Computed values

Q: What does rev-vdW-DF2 give for *SiHCl2 → *SiHCl + *Cl over Cu(111)?
A: The Cl-Si bond length in the transition state (breaking bond) is 2.87 Å, the TS imaginary mode frequency with a frozen slab (absolute value) is 40 cm-1, the net Bader charge on the adsorbate in the activated complex is -0.30 e and the E_ZPE(TS) − E_ZPE(IS) is -0.02 eV.

Task: estimate the HSE06 ΔSCF on r2SCAN+rVV10 geometries result for a C atom (in C3H9Si; bonded to 3 H and Si; one of 3 alike) of the adsorbed product of the step O-H* + SiMe3(NMe2) → O-SiMe3* + HNMe2 on AlN (10-10) face with all top aluminum sites singly occupied by OH and all top nitrogen sites singly occupied by hydrogen (surface coverage 1.08 nm⁻²) (remark: its lab check passed, but had no case like this; the surface is metastable, as it has a lower form; the product may have lower forms).
Answer: BE(C 1s) relative to E_vac of the surface prior to adsorption (single-line experimental calibration) 288.83 eV

Task: estimate the transition-state theory on r2SCAN+rVV10 result for the reaction MoO2Cl2 → MoO2Cl* + Cl* at a full inhibitor layer of ethanol (bound by EtOH → C2H5O* + ½ H2; 5.4 per nm²), less one molecule per cell, on bare Co(0001) (1.47 nm² cell, gas at 10 Pa) (remark: not checked against measurements; a higher saddle may lie on the way; the product can fall back, so it assumes a further step that takes 1 s; the reference layer relaxed to a lower form; with estimated vibrations).
Answer: log10 of the net rate per site in s⁻¹ at 250 °C, ignoring competing reactions -2.2, log10 of the net rate per site in s⁻¹ at 400 °C, ignoring competing reactions -1.7 and log10 of the net rate per site in s⁻¹ at 550 °C, ignoring competing reactions -1.4

Task: estimate the HSE06 ΔSCF result for an O atom (bonded to 2 Ge at 1.74 Å with an angle of 125°; 5.1 Å into the amorphous GeO2 from the interface) in a stack of GeO2 on Ge(110) (remark: atoms' shifts narrowly missed their lab check; one small model of the interface).
Answer: O 1s core-level shift with respect to the mean binding energy in the a-GeO2 interior 0.12 eV

Task: estimate the ωB97M-V//PBE0-D3(BJ) result for the gas-phase reaction Mo(vtms)(CO)5 → Mo(CO)5 + SiMe3(vinyl) (vtms: vinyltrimethylsilane) (remark: this method missed its lab check).
Answer: bond dissociation enthalpy at 298 K 123.7 kJ mol⁻¹, ΔG (298 K, 1 bar) 68 kJ mol⁻¹, ΔG (500 K, 1 bar) 28 kJ mol⁻¹ and ΔG (700 K, 1 bar) -12 kJ mol⁻¹

Task: estimate the TASK on r2SCAN geometries result for magnesium-doped InP (F-43m) with a dopant concentration of 7.3×10²⁰ atoms/cm³ (3.7% of the indium replaced) (periodic doping, neutral charge state, lattice vectors held at pristine r2SCAN+rVV10 values, SOC off) (remark: the same calculation in HSE06 missed its lab check).
Answer: calculated energy gap change of the dopant-free host with an equal number of holes in a homogeneous neutralizing background 0.017 eV, optical band gap widening (undoped host, same hole concentration, jellium background) 0.385 eV, hole optical effective mass (undoped host, same hole concentration, jellium background) 0.503 mₑ and unscreened plasma energy of the pristine host with as many holes and a uniform compensating background charge 1.41 eV

Q: What does r2SCAN-D4//ωB97X-D3(BJ) give for the gas-phase dissociative ionization e⁻ + AlMe3(PMe3) → AlMe3⁺ + PMe3 + 2 e⁻ (remark: not checked against measurements)?
A: The thermochemical threshold at 0 K is 9.63 eV.

Q: What does r2SCAN+rVV10 give for the band of the Si-O stretch of OH bonded to Si (the lower in wavenumber of 2 such; one mode per cell) at the reacting site after the step O-SiH3* + H2O → O-SiH2(OH)* + H2 (earlier: SiH3(NiPr2) binds at O-H and loses NiPr2 as HNiPr2) on SiO2(101) (α-cristobalite, 4.9 single silanols/nm²) (1.6 nm² supercell) (remark: the product may have lower forms)?
A: The d_avg of the bonds involved in the stretching mode is 1.645 Å, the k∥ (Cartesian, interatomic, along the bond) is 25.2 eV/Å² and the weight of the assigned motion in the band is 76 %.

Q: What does B3LYP-D4/C-PCM with 12 explicit outer waters give for aqueous [Hf(C2F3O2)(OH)3(H2O)3] (capped octahedral, singlet, ligand bound by 1 carboxyl O; ligand, in any protonation state: trifluoroacetate)?
A: The dav(Hf–O_carboxyl) is 2.264 Å, the mean bond length ⟨Hf–OH⟩ is 2.067 Å, the d_avg(Hf–OH₂) is 2.294 Å, the number of hydrogen bonds accepted from the solute by outer-shell water molecules is 7 and the number of HOH···solute hydrogen bonds from the outer waters is 5.

Task: estimate the HSE06+D3(BJ)//r2SCAN+rVV10 result for an adsorbed Mo monomer on clean α-Al2O3(0001) (not reacted with the substrate) (remark: the same calculation in r2SCAN+rVV10 missed its lab check).
Answer: E_bind vs. free atom (> 0 if bound) 1.34 eV

Task: estimate the DFT-r2SCAN result for an excess Sr atom dissolved in fluorosilicate glass (SiOF) at 7% F (charge state 0, averaged over the lowest-energy site in each cell) (remark: not checked against measurements; the glass is a bond-switching model).
Answer: insertion energy relative to bulk Sr -0.61 eV and solution energy relative to a free strontium atom -2.44 eV

Task: estimate the harmonic transition-state theory on rev-vdW-DF2 result for the elementary step NH3* → NH2* + H* on NH-covered Mo(110) with 12.5 preadsorbed NH per nm² (1.12 nm² surface supercell) (remark: this method missed its lab check on clean surfaces' barriers).
Answer: base-10 logarithm of the forward reaction rate constant in s⁻¹ at 200 °C 4.2, base-10 logarithm of the forward reaction rate constant in s⁻¹ at 300 °C 5.7, base-10 logarithm of the forward reaction rate constant in s⁻¹ at 400 °C 6.8, base-10 logarithm of the per-site reverse rate constant in s⁻¹ at 300 °C and unit coverages 1.5 and log10 of the reactive sticking probability at 300 °C, assuming no blocking by the layer -5.9

Q: What does r2SCAN molecular dynamics give for the recoil ejection of Br from the surface of Br-modified H-Si(111) (originally one H on each top Si, 7.8 Br/nm² in place of H) (T = 0 K, cell area A = 1.15 nm², outward recoil ⊥ surface, outermost Br bound to 1 surface Si) (remark: this method missed its lab check on differences between elements' cohesive energies)?
A: The recoil energy threshold is 4.58 eV and the recoil threshold in units of the frozen-atom removal energy is 1.34.

Q: What does transition-state theory on rev-vdW-DF2//r2SCAN+rVV10 give for the reaction SiHCl3(g) → SiHCl2* + Cl* (dissociative adsorption; the two halves go to the two atoms of one dimer) at whichever two nearby dimer atoms give the lowest path (bare Ge and bare Ge) on clean Si(001)-2×1, with its top two layers of Ge (2.36 nm² cell) (remark: r2SCAN+rVV10 missed its lab check on barriers)?
A: The log10 of the number of barrier crossings per second per free site from the gas at 1 Torr, 400 °C is -0.3, the log10 of the number of barrier crossings per second per free site from the gas at 1 Torr, 600 °C is 0.0, the log10 of the number of barrier crossings per second per free site from the gas at 1 Torr, 800 °C is 0.3, the log10 of the number of barrier crossings per second per free site from the gas at 1 Torr, 1000 °C is 0.5, the common logarithm of the rate constant in s⁻¹ for the adsorbed reactant to cross the barrier at 400 °C is 8.4 and the common logarithm of the rate constant in s⁻¹ for the adsorbed reactant to cross the barrier at 600 °C is 9.1.

Task: estimate the ωB97M-V without VV10//ωB97X-D3(BJ) result for gaseous Ge(tBu)Cl3 (name: (tert-butyl)trichlorogermane) (remark: not checked against measurements).
Answer: mean static electronic polarizability ⟨α⟩ 17.9 Å3

Q: What does r2SCAN + Boltzmann transport with electron-phonon scattering give for Cu2ZrIn (Fm-3m) (remark: this method missed its lab check)?
A: The intrinsic (phonon-limited) resistivity ρ at 295 K is 15.5 μΩ-cm and the phonon-limited electron mean free path at 295 K, calculated as ρλ divided by the phonon-limited resistivity is 8.44 nm.